Computed values

1. As–Ba pair (neutral atoms, isolated), lowest electronic state found, head-on collision, vs. center-of-mass energy: scalar-relativistic CCSD(T) (remark: not checked against measurements; less sure, as one determinant describes the pair poorly) classical turning point at 10 eV 1.789 Å, classical turning point at 30 eV 1.518 Å
2. He–Os pair (neutral atoms, isolated), lowest electronic state found, head-on collision, vs. center-of-mass energy: scalar-relativistic Hartree-Fock (remark: not checked against measurements) classical turning point at 300 eV 0.475 Å, classical turning point at 1000 eV 0.3003 Å, classical turning point at 3000 eV 0.1841 Å
3. B–Ge pair (neutral atoms, isolated), lowest electronic state found, head-on collision, vs. center-of-mass energy: scalar-relativistic r2SCAN (remark: not checked against measurements) classical turning point at 1 eV 1.450 Å, classical turning point at 3 eV 1.372 Å, classical turning point at 10 eV 1.213 Å, classical turning point at 30 eV 0.990 Å, classical turning point at 100 eV 0.726 Å, classical turning point at 300 eV 0.527 Å
4. an isolated pair of neutral Mn and In atoms, lowest electronic state found, head-on collision, by centre-of-mass energy: scalar-relativistic LDA (remark: not checked against measurements) classical turning point at 1 eV 1.948 Å, classical turning point at 3 eV 1.824 Å, classical turning point at 10 eV 1.614 Å, classical turning point at 30 eV 1.377 Å, classical turning point at 100 eV 1.093 Å, classical turning point at 300 eV 0.836 Å
5. Ne–W pair (neutral atoms, isolated), lowest electronic state found, head-on collision, vs. center-of-mass energy: scalar-relativistic MP2 (remark: not checked against measurements; lacks spin-orbit coupling, which matters here) classical turning point at 1 eV 2.158 Å, classical turning point at 3 eV 1.772 Å, classical turning point at 10 eV 1.470 Å, classical turning point at 30 eV 1.221 Å, classical turning point at 100 eV 0.940 Å, classical turning point at 300 eV 0.716 Å
6. Rb–Re pair (neutral atoms, isolated), lowest electronic state found, head-on collision, vs. center-of-mass energy: scalar-relativistic LDA (remark: not checked against measurements; lacks spin-orbit coupling, which matters here) classical turning point at 1 eV 2.174 Å, classical turning point at 3 eV 1.945 Å, classical turning point at 10 eV 1.697 Å, classical turning point at 30 eV 1.458 Å, classical turning point at 100 eV 1.178 Å
7. B–Ir pair (neutral atoms, isolated), lowest electronic state found, head-on collision, vs. center-of-mass energy: scalar-relativistic ωB97M-V (remark: not checked against measurements; lacks spin-orbit coupling, which matters here) classical turning point at 1 eV 1.320 Å, classical turning point at 3 eV 1.278 Å, classical turning point at 10 eV 1.177 Å, classical turning point at 30 eV 1.027 Å, classical turning point at 100 eV 0.822 Å, classical turning point at 300 eV 0.619 Å
8. Y–Te pair (neutral atoms, isolated), lowest electronic state found, head-on collision, vs. center-of-mass energy: scalar-relativistic PBE0 (remark: not checked against measurements) classical turning point at 1 eV 2.042 Å, classical turning point at 3 eV 1.970 Å, classical turning point at 10 eV 1.806 Å, classical turning point at 30 eV 1.563 Å, classical turning point at 100 eV 1.241 Å, classical turning point at 300 eV 0.956 Å
9. Cd–Sb pair (neutral atoms, isolated), lowest electronic state found, head-on collision, vs. center-of-mass energy: scalar-relativistic CCSD(T) (remark: not checked against measurements) classical turning point at 1 eV 2.342 Å, classical turning point at 3 eV 2.069 Å, classical turning point at 10 eV 1.786 Å, classical turning point at 30 eV 1.520 Å, classical turning point at 100 eV 1.238 Å, classical turning point at 300 eV 0.989 Å
10. Ge–Cd pair (neutral atoms, isolated), lowest electronic state found, head-on collision, vs. center-of-mass energy: scalar-relativistic LDA (remark: not checked against measurements) classical turning point at 1 eV 1.947 Å, classical turning point at 3 eV 1.821 Å, classical turning point at 10 eV 1.608 Å, classical turning point at 30 eV 1.374 Å, classical turning point at 100 eV 1.114 Å, classical turning point at 300 eV 0.883 Å
11. an isolated pair of neutral He and Pb atoms, lowest electronic state found, head-on collision, by centre-of-mass energy: scalar-relativistic r2SCAN (remark: not checked against measurements) classical turning point at 300 eV 0.4949 Å, classical turning point at 1000 eV 0.3131 Å, classical turning point at 3000 eV 0.1894 Å
12. an isolated pair of neutral H and Zr atoms, lowest electronic state found, head-on collision, by centre-of-mass energy: scalar-relativistic PBE0 (remark: not checked against measurements) classical turning point at 1000 eV 0.181 Å, classical turning point at 3000 eV 0.0960 Å
13. Se–Au pair (neutral atoms, isolated), lowest electronic state found, head-on collision, vs. center-of-mass energy: scalar-relativistic Hartree-Fock (remark: not checked against measurements) classical turning point at 1 eV 1.972 Å, classical turning point at 3 eV 1.854 Å, classical turning point at 10 eV 1.656 Å, classical turning point at 30 eV 1.432 Å, classical turning point at 100 eV 1.171 Å, classical turning point at 300 eV 0.937 Å
14. Tc–W pair (neutral atoms, isolated), lowest electronic state found, head-on collision, vs. center-of-mass energy: scalar-relativistic r2SCAN (remark: not checked against measurements) classical turning point at 300 eV 0.938 Å, classical turning point at 1000 eV 0.713 Å, classical turning point at 3000 eV 0.526 Å
15. an isolated pair of neutral Ru and Pd atoms, lowest electronic state found, head-on collision, by centre-of-mass energy: scalar-relativistic Hartree-Fock (remark: not checked against measurements) classical turning point at 1000 eV 0.694 Å, classical turning point at 3000 eV 0.4949 Å
16. Ni–Re pair (neutral atoms, isolated), lowest electronic state found, head-on collision, vs. center-of-mass energy: scalar-relativistic PBE0 (remark: not checked against measurements) classical turning point at 300 eV 0.854 Å, classical turning point at 1000 eV 0.647 Å, classical turning point at 3000 eV 0.4732 Å
17. Mn–Lu pair (neutral atoms, isolated), lowest electronic state found, head-on collision, vs. center-of-mass energy: scalar-relativistic r2SCAN (remark: not checked against measurements) classical turning point at 1000 eV 0.624 Å, classical turning point at 3000 eV 0.4519 Å
18. Mo–Lu pair (neutral atoms, isolated), lowest electronic state found, head-on collision, vs. center-of-mass energy: scalar-relativistic ωB97M-V (remark: not checked against measurements) classical turning point at 1 eV 1.910 Å, classical turning point at 3 eV 1.794 Å, classical turning point at 10 eV 1.604 Å, classical turning point at 30 eV 1.397 Å, classical turning point at 100 eV 1.150 Å, classical turning point at 300 eV 0.929 Å
19. an isolated pair of neutral F and Cd atoms, lowest electronic state found, head-on collision, by centre-of-mass energy: scalar-relativistic LDA (remark: not checked against measurements) classical turning point at 1 eV 1.510 Å, classical turning point at 3 eV 1.451 Å, classical turning point at 10 eV 1.324 Å, classical turning point at 30 eV 1.148 Å, classical turning point at 100 eV 0.907 Å, classical turning point at 300 eV 0.684 Å
20. Si–Nb pair (neutral atoms, isolated), lowest electronic state found, head-on collision, vs. center-of-mass energy: scalar-relativistic MP2 (remark: not checked against measurements) classical turning point at 1000 eV 0.518 Å, classical turning point at 3000 eV 0.3458 Å
21. Cl–W pair (neutral atoms, isolated), lowest electronic state found, head-on collision, vs. center-of-mass energy: scalar-relativistic PBE0 (remark: not checked against measurements) classical turning point at 300 eV 0.825 Å, classical turning point at 1000 eV 0.589 Å, classical turning point at 3000 eV 0.4172 Å
22. Al–Ta pair (neutral atoms, isolated), lowest electronic state found, head-on collision, vs. center-of-mass energy: scalar-relativistic Hartree-Fock (remark: not checked against measurements) classical turning point at 300 eV 0.780 Å, classical turning point at 1000 eV 0.550 Å, classical turning point at 3000 eV 0.3817 Å
23. H–Ru pair (neutral atoms, isolated), lowest electronic state found, head-on collision, vs. center-of-mass energy: scalar-relativistic PBE0 (remark: not checked against measurements) classical turning point at 1000 eV 0.1886 Å, classical turning point at 3000 eV 0.101 Å
24. Nb–W pair (neutral atoms, isolated), lowest electronic state found, head-on collision, vs. center-of-mass energy: scalar-relativistic Hartree-Fock (remark: not checked against measurements) classical turning point at 300 eV 0.940 Å, classical turning point at 1000 eV 0.707 Å, classical turning point at 3000 eV 0.521 Å
25. Ga–Br pair (neutral atoms, isolated), lowest electronic state found, head-on collision, vs. center-of-mass energy: scalar-relativistic CCSD(T) (remark: not checked against measurements) classical turning point at 1000 eV 0.596 Å, classical turning point at 3000 eV 0.4143 Å
26. La–Os pair (neutral atoms, isolated), lowest electronic state found, head-on collision, vs. center-of-mass energy: scalar-relativistic LDA (remark: not checked against measurements) classical turning point at 1000 eV 0.763 Å, classical turning point at 3000 eV 0.565 Å
27. an isolated pair of neutral Ne and Pt atoms, lowest electronic state found, head-on collision, by centre-of-mass energy: scalar-relativistic MP2 (remark: not checked against measurements; lacks spin-orbit coupling, which matters here) classical turning point at 1 eV 1.916 Å, classical turning point at 3 eV 1.669 Å, classical turning point at 10 eV 1.432 Å, classical turning point at 30 eV 1.215 Å, classical turning point at 100 eV 0.967 Å
28. V–Sr pair (neutral atoms, isolated), lowest electronic state found, head-on collision, vs. center-of-mass energy: scalar-relativistic MP2 (remark: not checked against measurements; less sure, as one determinant describes the pair poorly) classical turning point at 3 eV 1.897 Å, classical turning point at 30 eV 1.326 Å
29. an isolated pair of neutral O and Ti atoms, lowest electronic state found, head-on collision, by centre-of-mass energy: scalar-relativistic Hartree-Fock (remark: not checked against measurements) classical turning point at 1 eV 1.305 Å, classical turning point at 3 eV 1.248 Å, classical turning point at 10 eV 1.119 Å, classical turning point at 30 eV 0.944 Å, classical turning point at 100 eV 0.737 Å, classical turning point at 300 eV 0.558 Å
30. an isolated pair of neutral Be and Zr atoms, lowest electronic state found, head-on collision, by centre-of-mass energy: scalar-relativistic r2SCAN (remark: not checked against measurements; r2SCAN's free Zr atom has a configuration that isn't the lowest in CCSD(T)) classical turning point at 1 eV 1.784 Å, classical turning point at 3 eV 1.583 Å, classical turning point at 10 eV 1.274 Å, classical turning point at 30 eV 1.029 Å, classical turning point at 100 eV 0.770 Å
31. Cu–In pair (neutral atoms, isolated), lowest electronic state found, head-on collision, vs. center-of-mass energy: scalar-relativistic PBE0 (remark: not checked against measurements) classical turning point at 1000 eV 0.621 Å, classical turning point at 3000 eV 0.4493 Å
32. Sr–Y pair (neutral atoms, isolated), lowest electronic state found, head-on collision, vs. center-of-mass energy: scalar-relativistic LDA (remark: not checked against measurements) classical turning point at 1 eV 2.350 Å, classical turning point at 3 eV 2.097 Å, classical turning point at 10 eV 1.786 Å, classical turning point at 30 eV 1.499 Å, classical turning point at 100 eV 1.181 Å, classical turning point at 300 eV 0.904 Å